DFT results

crystal & theory & remark & result \\
\hline
tetragonal SnO(001)/orthorhombic SrNb$_6$O$_{16}$(010) stack & r²SCAN+rVV10 with HSE06 band edges & - & valence band offset of SnO with respect to SrNb$_6$O$_{16}$ 2.72 eV; conduction band offset of SnO with respect to SrNb$_6$O$_{16}$ -0.18 eV \\
monoclinic Ba$_3$As$_{14}$(010)/hexagonal CdBr$_2$(0001) [4H polytype] stack & r²SCAN+rVV10 with HSE06 band edges & - & valence band offset of Ba$_3$As$_{14}$ with respect to CdBr$_2$ 3.08 eV; conduction band offset of Ba$_3$As$_{14}$ with respect to CdBr$_2$ 0.95 eV \\
tetragonal InGaSb$_2$(100) [zincblende (110)]/cubic ZnTe(110) stack & HSE06 & not checked against measurements & valence band offset of InGaSb$_2$ with respect to ZnTe 0.94 eV; conduction band offset of InGaSb$_2$ with respect to ZnTe -0.98 eV \\
cubic Y$_2$O$_3$(110)/cubic BP(110) stack & r²SCAN+rVV10 with HSE06 band edges & - & valence band offset of Y$_2$O$_3$ with respect to BP -2.58 eV; conduction band offset of Y$_2$O$_3$ with respect to BP 1.15 eV \\
cubic CdTe(110)/cubic AgI(110) stack & HSE06 & not checked against measurements & valence band offset of CdTe with respect to AgI 0.30 eV; conduction band offset of CdTe with respect to AgI -0.67 eV \\
P4/nmm Ba2OTe(001) on Pnma ScAlO3(100) & r²SCAN+rVV10 with HSE06 band edges & - & valence band offset of Ba$_2$OTe with respect to ScAlO$_3$ 2.97 eV; conduction band offset of Ba$_2$OTe with respect to ScAlO$_3$ -1.15 eV \\
cubic CeO$_2$(111)/trigonal La$_2$O$_3$(0001) stack & r²SCAN+rVV10 with HSE06 band edges & - & valence band offset of CeO$_2$ with respect to La$_2$O$_3$ 0.28 eV; conduction band offset of CeO$_2$ with respect to La$_2$O$_3$ -1.52 eV \\
tetragonal HfGeO$_4$(001)/trigonal Pr$_2$O$_2$Se(0001) stack & r²SCAN+rVV10 with HSE06 band edges & 4f levels left out & valence band offset of HfGeO$_4$ with respect to Pr$_2$O$_2$Se -3.34 eV; conduction band offset of HfGeO$_4$ with respect to Pr$_2$O$_2$Se -0.10 eV \\
rhombohedral MgB$_9$N(0001)/cubic InSb(111)A stack & r²SCAN+rVV10 with HSE06 band edges & - & valence band offset of MgB$_9$N with respect to InSb -0.66 eV; conduction band offset of MgB$_9$N with respect to InSb 1.61 eV \\
cubic SrTiO$_3$(110)/cubic TlBr(110) stack & r²SCAN+rVV10 with HSE06 band edges & - & valence band offset of SrTiO$_3$ with respect to TlBr -0.95 eV; conduction band offset of SrTiO$_3$ with respect to TlBr 0.54 eV \\
hexagonal LiNbO$_2$(0001)/rhombohedral SrZrN$_2$(10$\bar{1}$4) stack & r²SCAN+rVV10 with HSE06 band edges & - & valence band offset of LiNbO$_2$ with respect to SrZrN$_2$ 0.77 eV; conduction band offset of LiNbO$_2$ with respect to SrZrN$_2$ 1.98 eV \\
cubic GaP(111)B/cubic GaAs(111)A stack, lattice match 3 & HSE06 & not checked against measurements & valence band offset of GaP with respect to GaAs -0.52 eV; conduction band offset of GaP with respect to GaAs 0.36 eV \\